First-principles data

We ran transition-state theory on optB88-vdW//r2SCAN+rVV10 on the reaction OH* + EtOH → OEt* + H2O (EtOH = ethanol) on hydroxylated monoclinic ZrO$_2$($\bar{1}$11) facet bearing 4.5 bridging OH groups per square nanometer (lateral cell area 1.33 nm², under 10 Pa of gas) (remark: not checked against measurements; an upper limit) and found that its Arrhenius activation energy of desorption of the gaseous product (250 °C) is 1.13 eV and its log10 of the rate constant of desorption of the gaseous product in s⁻¹ (250 °C) is 6.1. When the reaction [C2H3O2]* + Mo(C6H6)2 → [C2H3O2]Mo(C6H6)* + C6H6 at a full inhibitor layer of acetic acid (bound by AcOH → C2H3O2* + ½ H2; 5.6 per nm²), less one molecule per cell, on pristine TiN(100) (lateral cell area 1.78 nm², under 10 Pa of gas) is calculated with transition-state theory on optB88-vdW//r2SCAN+rVV10 (remark: not checked against measurements; its electronic state is in doubt; with estimated vibrations), the Arrhenius activation energy of desorption of the gaseous product (250 °C) is 0.42 eV and the log10 of the rate constant of desorption of the gaseous product in s⁻¹ (250 °C) is 11.8. When the reaction [C4H11O2Si]* + Ru(tmm)(CO)3 → [C4H11O2Si]Ru(tmm)(CO)2* + CO (Ru(tmm)(CO)3 = tricarbonyl(trimethylenemethane)ruthenium) at a full inhibitor layer of butyltrihydroxysilane (bound by Si(nBu)(OH)3 + H* → SiC4H11O2* + H2O; 2.8 per nm²) on non-crystalline SiO$_2$ with 4.1 surface OH groups per square nanometer (lateral cell area 1.45 nm², under 10 Pa of gas) is calculated with transition-state theory on ωB97M-V//r2SCAN+rVV10 (remark: not checked against measurements; one patch of a glass that a learned potential made; the separated products may be too high; the slab has a lower form; with estimated vibrations), the Arrhenius activation energy of desorption of the gaseous product (250 °C) is 0.27 eV and the log10 of the rate constant of desorption of the gaseous product in s⁻¹ (250 °C) is 12.5. We ran transition-state theory on HSE06-D3(BJ)//r2SCAN+rVV10 on the reaction O-H* + Si3H8 → O-SiH(SiH3)2* + H2 on non-crystalline Al$_2$O$_3$ with 7.2 surface OH groups per square nanometer (lateral cell area 1.11 nm², under 10 Pa of gas) (remark: not checked against measurements; one patch of a glass that a learned potential made; other bonds change too; the slab has a lower form) and found that its Arrhenius activation energy of desorption of the gaseous product (250 °C) is 0.04 eV and its log10 of the rate constant of desorption of the gaseous product in s⁻¹ (250 °C) is 12.9. We ran transition-state theory on HSE06-D3(BJ)//r2SCAN+rVV10 on the reaction O-H* + HfI4 → O-HfI3* + HI on non-crystalline TiO$_2$ with 4.1 surface OH groups per square nanometer (lateral cell area 1.46 nm², under 10 Pa of gas) (remark: not checked against measurements; one patch of a glass that a learned potential made) and found that its Arrhenius activation energy of desorption of the gaseous product (250 °C) is 0.55 eV and its log10 of the rate constant of desorption of the gaseous product in s⁻¹ (250 °C) is 9.9. When the reaction OH* + BuSH → SBu* + H2O (BuSH = butanethiol) on hydroxylated wurtzite ZnO(0001) (5.6 bridging OH/nm²) (lateral cell area 1.08 nm², under 10 Pa of gas) is calculated with transition-state theory on rev-vdW-DF2//r2SCAN+rVV10 (remark: not checked against measurements; an upper limit; the polar slab has an unscreened field; with estimated vibrations), the Arrhenius activation energy of desorption of the gaseous product (250 °C) is 1.01 eV and the log10 of the rate constant of desorption of the gaseous product in s⁻¹ (250 °C) is 6.1. When the reaction OH* + nPrCOOH → C4H7O2* + H2O (nPrCOOH = butanoic acid) on non-crystalline HfO$_2$ with 6.7 surface OH groups per square nanometer (lateral cell area 1.19 nm², under 10 Pa of gas) is calculated with transition-state theory on optB88-vdW//r2SCAN+rVV10 (remark: not checked against measurements; an upper limit; one patch of a glass that a learned potential made; other bonds change too; with estimated vibrations), the Arrhenius activation energy of desorption of the gaseous product (250 °C) is 0.94 eV and the log10 of the rate constant of desorption of the gaseous product in s⁻¹ (250 °C) is 7.3. We ran transition-state theory on r2SCAN+rVV10 on the reaction C4H9S* + H2O → BuSH + OH* at a full inhibitor layer of butanethiol (bound by BuSH → C4H9S* + ½ H2; 5.7 per nm²) on bare Ru(0001) surface (lateral cell area 1.57 nm², under 10 Pa of gas) (remark: this method missed its lab check on layers' densities and losses) and found that its Arrhenius activation energy of desorption of the gaseous product (250 °C) is 1.19 eV, its log10 of the prefactor of desorption of the gaseous product in s⁻¹ (250 °C) is 19.3 and its log10 of the rate constant of desorption of the gaseous product in s⁻¹ (250 °C) is 7.8. We ran transition-state theory on r2SCAN+rVV10 on the reaction N-H* + MoO2Br2 → N-MoO2Br* + HBr at a full inhibitor layer of acetylacetone (enol) (bound by Hacac + NH2* → C5H7O2* + NH3; 3.4 per nm²) on a-Si$_3$N$_4$ with 4.3 NH$_2$/nm² and 4.3 NH/nm² (lateral cell area 1.16 nm², under 10 Pa of gas) (remark: not checked against measurements; its edge-sharing tetrahedra may be unusually reactive; one patch of a glass that a learned potential made; other bonds change too; the separated products may be too high; the slab has a lower form; with estimated vibrations) and found that its Arrhenius activation energy of desorption of the gaseous product (400 °C) is 0.61 eV, its log10 of the prefactor of desorption of the gaseous product in s⁻¹ (400 °C) is 15.5 and its log10 of the rate constant of desorption of the gaseous product in s⁻¹ (400 °C) is 10.9. We ran transition-state theory on ωB97M-V//r2SCAN+rVV10 on the reaction [C2H3O2]H* + HfCl4 → [C2H3O2]HfCl3* + HCl at a full inhibitor layer of acetic acid (bound by AcOH + OH* → C2H3O2* + H2O; 3.9 per nm²) on non-crystalline Ta$_2$O$_5$ with 4.7 surface OH groups per square nanometer (lateral cell area 1.27 nm², under 10 Pa of gas) (remark: not checked against measurements; one patch of a glass that a learned potential made; the slab has a lower form; with estimated vibrations) and found that its Arrhenius activation energy of desorption of the gaseous product (250 °C) is 0.23 eV and its log10 of the rate constant of desorption of the gaseous product in s⁻¹ (250 °C) is 12.8. We ran transition-state theory on rev-vdW-DF2//r2SCAN+rVV10 on the reaction OH* + aniline → NHPh* + H2O on wurtzite CoO(0001) with 5.7 bridging OH per nm² (a model of native cobalt oxide) (lateral cell area 1.40 nm², under 10 Pa of gas) (remark: not checked against measurements; this method nearly closes the oxide's gap) and found that its Arrhenius activation energy of desorption of the gaseous product (250 °C) is 0.67 eV and its log10 of the rate constant of desorption of the gaseous product in s⁻¹ (250 °C) is 10.1. We ran transition-state theory on rev-vdW-DF2//r2SCAN+rVV10 on the reaction [C4H10O3P]H* + Hf(NMe2)4 → [C4H10O3P]Hf(NMe2)3* + HNMe2 (Hf(NMe2)4 = tetrakis(dimethylamido)hafnium) at a full inhibitor layer of butylphosphonic acid (bound by BuPO3H2 → PC4H10O3* + H*; 3.8 per nm²) on bare C54-TiSi2(001) (1.57 nm² cell, gas at 10 Pa) (remark: not checked against measurements; other bonds change too; the slab has a lower form; with estimated vibrations) and found that its Arrhenius activation energy of desorption of the gaseous product (250 °C) is 0.73 eV and its log10 of the rate constant of desorption of the gaseous product in s⁻¹ (250 °C) is 11.5.